Rh2Al5 in P63/mmc, Ag substituting for Rh (9-fold site), 1 in 8 by AM05 (remark: doubtful: it includes the strain energy of another functional's geometry) -> substitution energy 3.2 eV